* direct dissociation of SiC* to adsorbed C and adsorbed Si over Rh(111): r2SCAN+rVV10//rev-vdW-DF2 (remark: not checked against measurements; the slab's lower magnetic state isn't used) ΔrE for separately adsorbed species -0.60 eV